the surface dissociation step B2(ad) → 2 B(ad) on rhodium(111) was studied in rev-vdW-DF2 (remark: not checked against measurements), where its reaction energy for separately adsorbed reactants and products equals -0.07 eV.

Within RPBE//r2SCAN+rVV10, the etch step H(g) → H (on the site's own Si), with the surface's Ge-Si parted (the first reaction of H• near the Si-Ge dimer bond of (*Ge)2(*GeH)SiH; Ge in place of three of the site's Si neighbours) on Si(100)-(2×1), with one H on each dimer atom (1.18 nm² cell) (remark: not checked against measurements) is found to have an E(product) − E(separated reactants) of -1.07 eV.

the Cu(111)-mediated dissociation SiHN(C(CH3)(NCH(CH3)2))(CH(CH3)2)_ad → SiN(C(CH3)(NCH(CH3)2))(CH(CH3)2)_ad + H_ad was studied in optB88-vdW//rev-vdW-DF2 (remark: not checked against measurements), where its reaction energy for separately adsorbed reactants and products equals -0.13 eV.

Within RPBE//rev-vdW-DF2, Ti(NH)I₂* → TiI₂* + NH* on N/Ti-terminated TiN(100) (remark: this method puts whole depositions too far uphill) is found to have a reaction energy for separately adsorbed reactants and products of 1.91 eV.